Simulation summary

At the RPBE level, H interstitial migration in Co (P63/mmc) (ferromagnetic, at the highest saddle for diffusion in three dimensions, H next to 3 Co) shows a shortest H-Co interatomic distance of 1.58 Å, a shortest distance from H to any Co site of the undistorted host lattice of 1.45 Å and a jump length λ of the hydrogen atom of 1.54 Å.